Computed values

Ba2SrTeS2 in Cm | PBEsol+D3(BJ) (remark: doubtful: it includes the strain energy of another functional's geometry) | E_mix (ref. Ba2SrS3 and Ba2SrTe3, both P-3m1) 50.31 meV atom⁻¹